[rev-vdW-DF2] CH3C(C)C(CC)CHCHCC adsorbed on Ru(0001): net charge of the adsorbed species by Bader analysis = -1.91 e, adsorption-induced work function change at a coverage of one adsorbate per 1.59 nm² = -0.54 eV, top harmonic vibrational frequency of the adsorbed species = 3051 cm⁻¹